First-principles data

According to HSE06 ΔSCF on r2SCAN+rVV10 geometries, a surface Ge atom (bonded to H and 2 Ge, and to Zn of the adsorbate; 0.2 Å above the adsorbate-free surface's top heavy atom) beside reacted ZnEt2 (split into C2H5Zn (on Ge) and C2H5 (on Si)) on Si0.5Ge0.5(100)(2×1) surface with one hydrogen atom bonded to each end of every dimer (surface concentration Γ = 0.82 nm⁻²) (remark: its lab check passed, but had no case like this; one random arrangement of the alloy; a 3p hole stands in for the 3d one; other products may be lower) has a core-level Ge 3d5/2 binding energy (from the vacuum level of the adsorbate-free surface, calibrated to one measured line) of 33.67 eV and a core-level Ge 3d5/2 binding-energy shift (relative to the substrate's own line) of -0.02 eV.

At the PBEsol ΔSCF on r2SCAN+rVV10 geometries level, a surface Ge atom (bonded to 3 Ge, and to O of the adsorbate; 0.7 Å below the adsorbate-free surface's top heavy atom) beside intact adsorbed acetic acid on bare Ge(100), with buckled dimers (p(2×2)) (coverage 0.78 per nm²) (remark: a 3p hole stands in for the 3d one) shows a core-level Ge 3d5/2 binding energy (from the vacuum level of the adsorbate-free surface, calibrated to one measured line) of 34.29 eV and a core-level Ge 3d5/2 binding-energy shift (relative to the substrate's own line) of 0.47 eV.

At the RPBE ΔSCF on r2SCAN+rVV10 geometries level, a Ge atom (bonded to 2 N) of gaseous bis(bis(trimethylsilyl)amido)germanium (Ge(hmds)2) (isolated-molecule calculation) (remark: a 3p hole stands in for the 3d one) shows a core-level Ge 3d5/2 binding energy (from the vacuum level, calibrated to one measured line) of 35.52 eV and a core-level Ge 3d5/2 binding-energy shift (relative to Ge bonded to 4 H in gaseous GeH4) of -1.33 eV.

According to PBEsol ΔSCF on r2SCAN+rVV10 geometries, a Ge atom (in GeH3; bonded to 3 H, and to 3 Ru of the surface) of reacted GeH4 (split into GeH3 (on Ru) and H (on Ru)) on (2×2)-O/Ru(0001) (0.25 ML, hcp hollow) (surface concentration Γ = 0.99 nm⁻²) (remark: its lab check passed, but had no case like this; a 3p hole stands in for the 3d one; other products may be lower) has a core-level Ge 3d5/2 binding energy (from the Fermi level, calibrated to one measured line) of 29.26 eV.

According to RPBE ΔSCF on r2SCAN+rVV10 geometries, a Ge atom (bonded to 4 I) of gaseous germanium tetraiodide (GeI4) (isolated-molecule calculation) (remark: a 3p hole stands in for the 3d one) has a core-level Ge 3d5/2 binding energy (from the vacuum level, calibrated to one measured line) of 37.84 eV and a core-level Ge 3d5/2 binding-energy shift (relative to Ge bonded to 4 H in gaseous GeH4) of 0.99 eV.

At the PBEsol ΔSCF on r2SCAN+rVV10 geometries level, a Ge atom (bonded to 4 F, and to O of the surface) of intact adsorbed GeF4 on (101) face of alpha-cristobalite SiO2 carrying 4.9 hydroxyls per square nanometre as single silanols (surface concentration Γ = 0.61 nm⁻²) (remark: its lab check passed, but had no case like this; a 3p hole stands in for the 3d one; at best metastable, as a reacted form is lower) shows a core-level Ge 3d5/2 binding energy (from the vacuum level of the adsorbate-free surface, calibrated to one measured line) of 39.07 eV.